VCr7Fe (Fmm2)
functional: r2SCAN meta-GGA
net magnetic moment: 0.21 μB per atom

USb2O6 (C2/m), neutral missing oxygen atom (v_O) (next to 1 U), 36-atom simulation cell
functional: rVV10
net spin moment of the cell: 2 μB

Mo2RhNi (Pmmm), neutral Rh vacancy, 32-atom cell
functional: r2SCAN meta-GGA
density of states within about 0.4 eV of the Fermi level: 0.807 states/eV per atom

TaAs2 (C2/m), neutral Ta-on-As antisite (5-fold site), 36-atom cell, As-rich
functional: DFT (PBEsol)
formation energy: 4.70 eV

Pt3AuSb8 (R-3), tin replacing antimony (Sn_Sb) (next to 1 Au, 2 Pt and 1 Sb), 1 in every 16 substituted
functional: r2SCAN meta-GGA
lattice constant a: 9.270 Å
lattice constant c: 11.36 Å
mean distance from the doped site to its 4 nearest neighbours: 2.751 Å
change in volume per atom: -0.274 %

In3S4 (I41/amd), ruthenium replacing indium (Ru_In) (6-fold site), 1 in every 12 substituted
functional: DFT (PBEsol)
density of states within about 0.4 eV of the Fermi level: 0.151 states/eV per atom

Ti4SnTe8 (R-3m), neutral nitrogen in an interstitial position (N_i), 26-atom simulation cell
functional: HISS
remark: doubtful: the moment doesn't fit the electron count, so bands are partly filled on this k-mesh
theoretical gap between filled and empty levels: 0.000 eV
net spin moment of the cell: 3.5 μB
largest spin moment on one atom: 0.966 μB

Pb7SnS8 (I4/mmm), In substituting for Pb (site 1 of 2), 1 in 14
functional: r2SCAN+rVV10
theoretical gap between filled and empty levels: 0.000 eV

Sc6ZrS8 (Fm-3m), neutral nitrogen in an interstitial position (N_i), 30-atom simulation cell
functional: DFT-LDA
density of states within about 0.4 eV of the Fermi level: 0.440 states/eV per atom

Mn2Ni10AlGa3 (Amm2)
functional: MACE-MPA-0 (machine-learned potential)
transverse speed of sound in a polycrystal: 2.630 km/s
elastic Debye temperature: 385.1 K

BaAg2Sn3 (P6/mmm), neutral missing barium atom (v_Ba), 36-atom simulation cell
functional: DFT (PBEsol)
density of states within about 0.4 eV of the Fermi level: 0.369 states/eV per atom

MnFe6Ga (P-6m2), neutral antisite gallium on the iron sublattice (Ga_Fe) (site 2 of 2), 24-atom simulation cell
functional: r2SCAN meta-GGA
density of states within about 0.4 eV of the Fermi level: 0.645 states/eV per atom
spin polarisation near the Fermi level: -48.71 %
net spin moment of the cell: 57.34 μB
largest spin moment on one atom: 3.832 μB

CaSO4 (P6422), tantalum replacing sulfur (Ta_S), 1 in every 6 substituted
functional: DFT (PBEsol)
substitution energy: -0.18 eV

CuInS2 (Pna21), (010) surface, 3.9 Å film
functional: HSE06+BSE
binding energy of the lowest direct exciton: 1.035 eV
energy of the lowest bright exciton: 1.255 eV

ordered W0.5Mo0.5S1.5Te0.5 (R3m), neutral antisite sulfur on the molybdenum sublattice (S_Mo), 24-atom simulation cell
functional: r2SCAN+rVV10
mean outward shift of the defect site's first shell of neighbours: 0.089 Å
largest shift of a host atom: 0.117 Å

La3Pt2Si4 (C2/m), neutral missing lanthanum atom (v_La) (site 2 of 2), 27-atom host supercell, chemical potentials taken from the elemental phases
functional: HSE06 hybrid DFT
remark: doubtful: it includes the strain energy of another functional's geometry
formation energy: 5.14 eV

Ti5In6 (Immm), (001) surface, 19.8 Å film
functional: r2SCAN meta-GGA
theoretical band gap: 0.00 eV

Sr2MgAg (Fm-3m), lead replacing magnesium (Pb_Mg), 1 in every 8 substituted
functional: r2SCAN+SOC
substitution energy: -1.98 eV

SiAsS, neutral missing arsenic atom (v_As) in a sheet, 36-atom host supercell, chemical potentials taken from the elemental phases
functional: HSE06 hybrid DFT
formation energy: 2.09 eV

rutile TiO2 (P42/mnm), (110)-oriented surface, thickness t = 9.8 Å
functional: Buckingham (force field)
surface energy: 1.80 J/m²
measured: TiO2 (rutile, P42/mnm): mean surface energy 2.2 J/m² (calorimetry)

Sr2ZrTaO6 (Fm-3m)
functional: r2SCAN+D3(BJ)-ATM
density of states within about 0.4 eV of the Fermi level: 0.187 states/eV per atom

HfPt2 (I4/mmm)
functional: HSE06 hybrid DFT
theoretical band gap: 0.00 eV

Cs2Al2P2S (C2/m), neutral missing sulfur atom (v_S), 35-atom host supercell, chemical potentials taken from the elemental phases
functional: HSE06 hybrid DFT
formation energy: 3.67 eV

Ti6Ge2Pt (P-62m)
functional: r2SCAN meta-GGA
lattice constant a: 7.190 Å
lattice constant c: 3.301 Å
density: 7.051 g/cm³
mean distance to the nearest neighbour: 2.631 Å
mean distance from Ge to its 9 nearest neighbours: 2.711 Å

La2Ru5Si4 (Fmmm)
functional: r2SCAN meta-GGA
formation energy: -0.83 eV per atom

LaPdGa2Si (Imm2), (100) surface, 8.4 Å film
functional: v2-sregTM
work function: 3.99 eV

Y5SiSe5 (C2/m), (100) surface, 6.1 Å film
functional: DFT (PBEsol)
surface energy: 1.34 J/m²

Ir2AgZn9 (P4/mmm), aluminum replacing zinc (Al_Zn) (site 1 of 4), 1 in every 36 substituted
functional: DFT (PBEsol)
substitution energy: 0.08 eV

Y3Pd2Sn3 (P-62m)
functional: DFT (PBEsol)
volume: 22.7 Å³ per atom

HfTiN2 (P63/mmc), neutral Hf vacancy, 32-atom cell, from the pure elements
functional: PET-OMat-S (machine-learned potential)
formation energy: 3.23 eV

Ag3CuIn (Pnma)
functional: DFT (PBEsol)
elastic Debye temperature: 192.8 K

ordered HfS0.5Te1.5 (C2/m), 2D sheet, 2-layer
functional: DFT-LDA
density of states within about 0.2 eV of the Fermi level: 0.205 states/eV per atom